DFT results

compound, system, method, atoms-in-molecules (AIM) Bader charge of Zr [e], Zr atom outward displacement [Å], shortest zirconium–surface bond length [Å], "remaining surface coordination of the Zr atom, ligands excluded"
(100) surface of β-ZrF4 with one ZrF4 unit added, "added Zr atom (originally bonded to 6 F) carrying 1 H (the surface has 1 F fewer), in-plane supercell area: 1.54 nm2", r²SCAN+rVV10, 2.74, -0.06, 2.09, 3